DFT results

a-In-Ga-O (cation ratio In:Ga = 1:5), O atom (bonded to 3 Ga; 2.92 Å from the defect) at an O vacancy holding one H (charge +1; as H on metal; the missing O was bonded to 1 In and 2 Ga; nearest metals Ga at 1.6 Å, In at 2.3 Å, Ga at 2.7 Å, Ga at 2.9 Å and Ga at 3.2 Å); r2SCAN (remark: not checked against measurements; a learned potential made the glass; includes a lasting rearrangement of the glass; without the cell's charged background, about 0.2 eV higher per unit of positive charge; with the core hole its sign may differ); ΔEB(O 1s, initial state) with respect to the pristine-film O average 0.66 eV; initial-state O 1s core-level binding energy shift relative to the same atom in the defect-free structure 0.61 eV